Simulation summary

Formula  System  Method  Result
the third transition state in the aqueous cleavage of the Hf-O bond of HfF3-OHf(OH)3 (a cluster model of HfO2) by H3PO4  3 further explicit waters, etchant at 1 mol/L, a path on which the metal first binds the new group; at this point: Hf-O breaks  ωB97M-V/SMD//B3LYP-D4  Wiberg bond order between the central Hf and the leaving O 0.06; partial charge on the central Hf from IAO population analysis 1.92 e; IAO atomic charge on the departing O atom -0.79 e
first transition state in the aqueous cleavage of the Hf-O bond of Hf(OSiH3)2(OH)-OSiH3 (a cluster model of a silicate of Hf) by HF  3 further explicit waters, etchant at 1 mol/L, a path on which the metal first binds the new group; at this point: Hf-F forms  ωB97M-V/SMD//B3LYP-D4  Wiberg bond order between the central Hf and the leaving O 0.80; partial charge on the central Hf from IAO population analysis 1.73 e; IAO atomic charge on the departing O atom -0.93 e; Wiberg index of the developing Hf···F bond 0.14